## intermetallic Y4InGa3Al8 (I4/mmm)
DFT-LDA results
mean density of states in a window of roughly ±0.4 eV centred on E_F: 0.353 states/eV per atom

## K2AuAgO4 (Amm2), neutral O vacancy (site 1 of 2), 32-atom cell
DD-RSH-CAM results
calculated largest eigenvalue gap in the neighborhood of the Fermi level: 3.093 eV
calculated HOMO-LUMO gap: 3.093 eV